r2SCAN meta-GGA predicts that monoclinic InGaAl2Se6 [Cm] (under biaxial strain of -1.2% in the (001) plane) has a theoretical smallest direct gap of 1.810 eV.
r2SCAN meta-GGA predicts that tetragonal HfTiN2 [P4/mmm] (uniaxial strain ε = +1.6% along [110]) (remark: without LO-TO splitting) has a highest zone-center phonon frequency of 573 cm⁻¹.